First-principles data

AlGa3As2Sb2 in #1, Sn replacing Ga (Sn_{Ga}) (site 2 of 3), site fraction 1/12 by MACE-MPA-0 (machine-learned potential) → ΔE_sub 0.63 eV
WCuO3F2 in #11, Fe replacing Cu (Fe_{Cu}), site fraction 1/4 by r2SCAN+rVV10 → ΔE_sub -1.90 eV
Cd3PbS4 in #8, Se replacing S (Se_{S}) (next to 3 Cd), site fraction 1/16 by optB88-vdW (remark: doubtful: it includes the strain energy of another functional's geometry) → ΔE_sub 0.45 eV
Cu3Pd4As in #139, P replacing As (P_{As}), site fraction 1/4 by r²SCAN → ΔE_sub -0.11 eV
Al4Zr8CN3 in #164, Si replacing Al (Si_{Al}) (site 2 of 2), site fraction 1/12 by rev-vdW-DF2 (remark: doubtful: it includes the strain energy of another functional's geometry) → ΔE_sub -0.19 eV
r-Al2Ti, Li replacing Ti (Li_{Ti}), site fraction 1/8 by r²SCAN → ΔE_sub 1.28 eV
MgTl2SnS4 in I-42m, Sb substituting for Sn, 1 in 4 by r²SCAN → ΔE_sub 1.62 eV
Ni4MnCe in #216, Y replacing Ce (Y_{Ce}), site fraction 1/4 by r²SCAN → ΔE_sub -0.08 eV
Ga7P2As5 in #119, Te replacing As (Te_{As}) (site 3 of 3), site fraction 1/10 by PET-MAD-S 1.6 (machine-learned potential) → ΔE_sub 0.59 eV
AgBC4N4 in #215, Au replacing Ag (Au_{Ag}), site fraction 1/4 by optB88-vdW (remark: doubtful: it includes the strain energy of another functional's geometry) → ΔE_sub 0.93 eV
Ag2Ga2STe3 in C2, Sb substituting for Te (site 1 of 2), 1 in 12 by PBEsol+D3(BJ) (remark: doubtful: it includes the strain energy of another functional's geometry) → ΔE_sub 1.04 eV
Ni2PdB in #63, Cl replacing B (Cl_{B}), site fraction 1/6 by HSE (remark: doubtful: it relaxed to a cell whose proportions differ from the given one's by over 8%) → ΔE_sub 2.70 eV